Calculated properties

crystal	case	method	remark	quadrupole coupling C_Q of ¹¹⁵In [MHz]
amorphous InGaZnO₄ (a-InGaZnO₄)	In atom (bonded to 5 O; to 6 O without the defect; 3.64 Å from the defect) at interstitial H (charge +1; as a hydroxyl; nearest metals Zn at 2.3 Å, In at 2.5 Å, In at 2.6 Å, Ga at 2.8 Å and Zn at 3.0 Å)	HSE06 on r²SCAN geometries	such values missed their lab check, which had only other elements; a learned potential made the glass	300